First-principles data

InTaO3 (No. 155) was studied in DFT (PBE), where its lowest ω_opt(Γ) (< 0 if imaginary) equals -50.82 cm^-1.

InAlO3 (No. 194) (pressure: 4.5 GPa) was studied in DFT (PBEsol), where its static dielectric constant equals 9.9.